Computed values

LaY5Ag4 (P4/mmm); DFT-r2SCAN; 4d orbital population per Ag atom (occupied states) 9.7; silver 4d band centre (filled states only, Fermi level at zero) -5.23 eV
Au$_{4}$Cs$_{5}$F (I4); DFT-r2SCAN; 5p orbital population per Cs atom (occupied states) 6.0; centre of gravity of the occupied Cs 5p states with respect to the top of the valence band -7.78 eV; 5d orbital population per Au atom (occupied states) 10; centre of gravity of the occupied Au 5d states with respect to the top of the valence band -1.40 eV; 2p orbital population per F atom (occupied states) 5.8; centre of gravity of the occupied F 2p states with respect to the top of the valence band -2.44 eV
Sn$_{3}$Sc$_{5}$ (I4/mcm); DFT-r2SCAN; 3d orbital population per Sc atom (occupied states) 1.9; scandium 3d band centre (filled states only, Fermi level at zero) -1.53 eV; 5s orbital population per Sn atom (occupied states) 1.4; tin 5s band centre (filled states only, Fermi level at zero) -7.76 eV; 5p orbital population per Sn atom (occupied states) 3.4; tin 5p band centre (filled states only, Fermi level at zero) -2.49 eV
nordenskiöldine (CaSnB$_{2}$O$_{6}$); DFT-r2SCAN; 2p orbital population per O atom (occupied states) 5.0; centre of gravity of the occupied O 2p states with respect to the top of the valence band -2.52 eV
Ca$_{2}$MgC$_{3}$O$_{9}$ (P31c); DFT-r2SCAN; 2p orbital population per C atom (occupied states) 1.4; centre of gravity of the occupied C 2p states with respect to the top of the valence band -5.98 eV; 2p orbital population per O atom (occupied states) 4.9; centre of gravity of the occupied O 2p states with respect to the top of the valence band -3.11 eV
CuP$_{4}$Se$_{4}$I (Cmce); r2SCAN+rVV10; 3d orbital population per Cu atom (occupied states) 9.7; centre of gravity of the occupied Cu 3d states with respect to the top of the valence band -2.32 eV; 3p orbital population per P atom (occupied states) 3.2; 4p orbital population per Se atom (occupied states) 4.2; 5p orbital population per I atom (occupied states) 5.5; centre of gravity of the occupied I 5p states with respect to the top of the valence band -2.18 eV
BiNbTi$_{2}$ (P4/mmm); DFT-r2SCAN; 3d orbital population per Ti atom (occupied states) 2.9; titanium 3d band centre (filled states only, Fermi level at zero) -1.47 eV; 4d orbital population per Nb atom (occupied states) 4.5; niobium 4d band centre (filled states only, Fermi level at zero) -1.60 eV; 6s orbital population per Bi atom (occupied states) 1.5; bismuth 6s band centre (filled states only, Fermi level at zero) -12.22 eV
GaInZnTe$_{2}$S$_{2}$ (P1); r2SCAN+rVV10; 3p orbital population per S atom (occupied states) 4.8; centre of gravity of the occupied S 3p states with respect to the top of the valence band -2.91 eV
Ba6Au2Zn (Fmmm); r2SCAN+rVV10; 5p orbital population per Ba atom (occupied states) 6.0; barium 5p band centre (filled states only, Fermi level at zero) -14.38 eV; 5d orbital population per Au atom (occupied states) 9.8; gold 5d band centre (filled states only, Fermi level at zero) -4.54 eV; 3d orbital population per Zn atom (occupied states) 10; zinc 3d band centre (filled states only, Fermi level at zero) -7.22 eV
Ti3Au2Al (P4/mmm); DFT-r2SCAN; 3d orbital population per Ti atom (occupied states) 2.9; titanium 3d band centre (filled states only, Fermi level at zero) -1.67 eV; 5d orbital population per Au atom (occupied states) 9.6; gold 5d band centre (filled states only, Fermi level at zero) -5.28 eV; 3p orbital population per Al atom (occupied states) 2.5; aluminum 3p band centre (filled states only, Fermi level at zero) -3.01 eV
Au$_{4}$AgBa$_{7}$ (Cm); DFT-r2SCAN; 5p orbital population per Ba atom (occupied states) 6.0; barium 5p band centre (filled states only, Fermi level at zero) -14.48 eV; 4d orbital population per Ag atom (occupied states) 9.9; silver 4d band centre (filled states only, Fermi level at zero) -5.15 eV; 5d orbital population per Au atom (occupied states) 9.9; gold 5d band centre (filled states only, Fermi level at zero) -4.69 eV
K2U2HfSe6 (C2/m); r2SCAN+rVV10; 4p orbital population per Se atom (occupied states) 4.6; selenium 4p band centre (filled states only, Fermi level at zero) -3.58 eV
BaPd2SnP (P4/nmm); DFT-r2SCAN; 5p orbital population per Sn atom (occupied states) 2.8; tin 5p band centre (filled states only, Fermi level at zero) -2.96 eV; 3p orbital population per P atom (occupied states) 4.0; phosphorus 3p band centre (filled states only, Fermi level at zero) -3.42 eV
ordered Hf$_{0.5}$Ti$_{0.5}$Fe$_{2}$ (F$\bar{4}$3m); DFT-r2SCAN; 5d orbital population per Hf atom (occupied states) 3.2; hafnium 5d band centre (filled states only, Fermi level at zero) -2.50 eV; 3d orbital population per Ti atom (occupied states) 2.9; titanium 3d band centre (filled states only, Fermi level at zero) -1.97 eV; 3d orbital population per Fe atom (occupied states) 6.8; iron 3d band centre (filled states only, Fermi level at zero) -2.62 eV
FeCoMg$_{14}$O$_{16}$ (Pmmm); r2SCAN+U; 3d orbital population per Co atom (occupied states) 7.2; centre of gravity of the occupied Co 3d states with respect to the top of the valence band -3.38 eV; 3d orbital population per Fe atom (occupied states) 6.2; centre of gravity of the occupied Fe 3d states with respect to the top of the valence band -3.38 eV; 2p orbital population per O atom (occupied states) 5.5; centre of gravity of the occupied O 2p states with respect to the top of the valence band -3.90 eV
CoMgP$_{4}$O$_{12}$ (C2/c); r2SCAN+U; 3d orbital population per Co atom (occupied states) 7.2; centre of gravity of the occupied Co 3d states with respect to the top of the valence band -2.18 eV; 3p orbital population per P atom (occupied states) 1.1; centre of gravity of the occupied P 3p states with respect to the top of the valence band -6.54 eV; 2p orbital population per O atom (occupied states) 5.0; centre of gravity of the occupied O 2p states with respect to the top of the valence band -3.89 eV
CuC$_{10}$N$_{4}$H$_{4}$S$_{4}$Cl$_{2}$ (P$\bar{1}$); r2SCAN+rVV10; 1s orbital population per H atom (occupied states) 0.6; centre of gravity of the occupied H 1s states with respect to the top of the valence band -7.05 eV; 3p orbital population per S atom (occupied states) 3.7; centre of gravity of the occupied S 3p states with respect to the top of the valence band -4.69 eV; 3p orbital population per Cl atom (occupied states) 5.6; centre of gravity of the occupied Cl 3p states with respect to the top of the valence band -2.93 eV
RuLuNaH$_{6}$ (F$\bar{4}$3m); DFT-r2SCAN; 5d orbital population per Lu atom (occupied states) 1.8; centre of gravity of the occupied Lu 5d states with respect to the top of the valence band -2.12 eV; 4f orbital population per Lu atom (occupied states) 14; centre of gravity of the occupied Lu 4f states with respect to the top of the valence band -3.35 eV; 4d orbital population per Ru atom (occupied states) 7.5; centre of gravity of the occupied Ru 4d states with respect to the top of the valence band -1.01 eV
UY$_{2}$Cs$_{2}$Te$_{6}$ (C2/m); r2SCAN+rVV10; 5s orbital population per Te atom (occupied states) 1.7; centre of gravity of the occupied Te 5s states with respect to the top of the valence band -10.25 eV; 5p orbital population per Te atom (occupied states) 4.7; centre of gravity of the occupied Te 5p states with respect to the top of the valence band -1.74 eV
LiPaUSe4 (Imma); r2SCAN+rVV10; 6d orbital population per Pa atom (occupied states) 2.4; 5f orbital population per Pa atom (occupied states) 1.8; centre of gravity of the occupied Pa 5f states with respect to the top of the valence band -1.17 eV; 6d orbital population per U atom (occupied states) 2.0; 5f orbital population per U atom (occupied states) 3.1; centre of gravity of the occupied U 5f states with respect to the top of the valence band -0.37 eV
ZnAgHf (P$\bar{6}$m2); DFT-r2SCAN; 5d orbital population per Hf atom (occupied states) 3.4; hafnium 5d band centre (filled states only, Fermi level at zero) -2.11 eV; 4d orbital population per Ag atom (occupied states) 9.7; silver 4d band centre (filled states only, Fermi level at zero) -5.51 eV; 3d orbital population per Zn atom (occupied states) 9.9; zinc 3d band centre (filled states only, Fermi level at zero) -7.48 eV
HfFe6Al6 (Immm); DFT-r2SCAN; 5d orbital population per Hf atom (occupied states) 3.2; hafnium 5d band centre (filled states only, Fermi level at zero) -2.52 eV; 3d orbital population per Fe atom (occupied states) 6.8; iron 3d band centre (filled states only, Fermi level at zero) -2.48 eV; 3p orbital population per Al atom (occupied states) 2.4; aluminum 3p band centre (filled states only, Fermi level at zero) -3.66 eV
TiTa2O6 (C2/m); r2SCAN+U; 3d orbital population per Ti atom (occupied states) 2.2; titanium 3d band centre (filled states only, Fermi level at zero) -3.43 eV; 5d orbital population per Ta atom (occupied states) 2.4; tantalum 5d band centre (filled states only, Fermi level at zero) -7.35 eV; 2p orbital population per O atom (occupied states) 4.9; oxygen 2p band centre (filled states only, Fermi level at zero) -6.48 eV
AlGa$_{2}$Mo$_{12}$Si (Pmmm); DFT-r2SCAN; 4d orbital population per Mo atom (occupied states) 5.3; molybdenum 4d band centre (filled states only, Fermi level at zero) -2.82 eV; 4s orbital population per Ga atom (occupied states) 1.0; gallium 4s band centre (filled states only, Fermi level at zero) -7.84 eV; 4p orbital population per Ga atom (occupied states) 2.3; gallium 4p band centre (filled states only, Fermi level at zero) -3.50 eV
Mg2SCl2 (P-3m1); r2SCAN+rVV10; 3p orbital population per S atom (occupied states) 5.5; centre of gravity of the occupied S 3p states with respect to the top of the valence band -1.81 eV; 3p orbital population per Cl atom (occupied states) 5.7; centre of gravity of the occupied Cl 3p states with respect to the top of the valence band -2.81 eV
MoV$_{9}$ (C2/m); DFT-r2SCAN; 3d orbital population per V atom (occupied states) 4.0; vanadium 3d band centre (filled states only, Fermi level at zero) -1.45 eV; 4d orbital population per Mo atom (occupied states) 5.5; molybdenum 4d band centre (filled states only, Fermi level at zero) -2.19 eV
WNiO$_{4}$ (C2/m); r2SCAN+U; 3d orbital population per Ni atom (occupied states) 8.2; centre of gravity of the occupied Ni 3d states with respect to the top of the valence band -2.31 eV; 5d orbital population per W atom (occupied states) 3.1; centre of gravity of the occupied W 5d states with respect to the top of the valence band -4.24 eV; 2p orbital population per O atom (occupied states) 4.9; centre of gravity of the occupied O 2p states with respect to the top of the valence band -2.87 eV
Zn$_{5}$Au$_{6}$Ca$_{3}$ (Pmmn); DFT-r2SCAN; 5d orbital population per Au atom (occupied states) 9.8; gold 5d band centre (filled states only, Fermi level at zero) -4.82 eV; 3d orbital population per Zn atom (occupied states) 10; zinc 3d band centre (filled states only, Fermi level at zero) -7.56 eV
Ir$_{4}$BaS$_{8}$ (C2/m); DFT-r2SCAN; 5p orbital population per Ba atom (occupied states) 6.0; centre of gravity of the occupied Ba 5p states with respect to the top of the valence band -13.34 eV; 5d orbital population per Ir atom (occupied states) 7.5; centre of gravity of the occupied Ir 5d states with respect to the top of the valence band -2.96 eV; 3p orbital population per S atom (occupied states) 4.5; centre of gravity of the occupied S 3p states with respect to the top of the valence band -3.98 eV
In2SeS (P3m1); r2SCAN+rVV10; 5s orbital population per In atom (occupied states) 1.3; centre of gravity of the occupied In 5s states with respect to the top of the valence band -4.29 eV; 5p orbital population per In atom (occupied states) 1.4; 4p orbital population per Se atom (occupied states) 4.5; centre of gravity of the occupied Se 4p states with respect to the top of the valence band -3.43 eV; 3p orbital population per S atom (occupied states) 4.6
ordered Ta$_{0.5}$Nb$_{2.5}$C$_{2}$ (C2/m); DFT-r2SCAN; 5d orbital population per Ta atom (occupied states) 3.7; 4d orbital population per Nb atom (occupied states) 4.0; niobium 4d band centre (filled states only, Fermi level at zero) -3.02 eV; 2p orbital population per C atom (occupied states) 3.2; carbon 2p band centre (filled states only, Fermi level at zero) -4.56 eV
Zr$_{2}$BaAs$_{2}$O (P4/mmm); DFT-r2SCAN; 4p orbital population per As atom (occupied states) 4.2; arsenic 4p band centre (filled states only, Fermi level at zero) -2.98 eV; 2p orbital population per O atom (occupied states) 4.9; oxygen 2p band centre (filled states only, Fermi level at zero) -6.58 eV